First-principles data

Task: estimate the r2SCAN+rVV10 result for the (110) surface of β-PbO2 (P42/mnm) (14.1 Å film) (remark: doubtful: it includes the strain energy of another functional's geometry).
Answer: surface energy γ 1.0 J/m²

Task: estimate the r2SCAN result for InAg2Au3 (100) (Pmmn) (t_film = 9.6 Å).
Answer: surface energy γ 0.8 J/m²

Q: What does r2SCAN give for AuBaGe2 (001) (Cmcm) (t_film = 6.7 Å)?
A: The surface energy γ is 0.8 J/m².

Task: estimate the PET-OMAD-S (machine-learned potential) result for ordered Sc0.25In0.25Ga0.5N (010) (C2/m) (t_film = 7.8 Å).
Answer: surface energy γ 2.0 J/m²

Q: What does BEEF-vdW give for TaTiSb (001) (I4/mmm) (t_film = 21.4 Å) (remark: doubtful: it includes the strain energy of another functional's geometry)?
A: The surface energy γ is 0.8 J/m².

Task: estimate the vdW-DF3-opt2 result for Ga3Y (0001) (R-3m) (t_film = 9.2 Å) (remark: doubtful: it includes the strain energy of another functional's geometry).
Answer: surface energy γ 1.2 J/m²

Q: What does mBEEF give for RhSrBaGe (11-20) (R3m) (t_film = 8.6 Å) (remark: doubtful: it includes the strain energy of another functional's geometry)?
A: The surface energy γ is 0.5 J/m².

Q: What does SevenNet-l3i5 (machine-learned potential) give for the (100) surface of Ni3B (Cmcm) (5.4 Å film)?
A: The surface energy γ is 2.9 J/m².